According to LAK on r2SCAN geometries, an O atom (bonded to 2 Ga and 1 Zn; 2.52 Å from the defect) at an O vacancy (charge 0; the missing O was bonded to 3 Ga; nearest metals Ga at 1.7 Å, Ga at 1.9 Å, Ga at 2.4 Å, Ga at 2.8 Å and Zn at 3.3 Å) in a-InGaZnO₄ model prepared by cooling at 3 K/ps (remark: such values missed their lab check; a learned potential made the glass) has a quadrupole coupling C_Q of ¹⁷O of 4.27 MHz.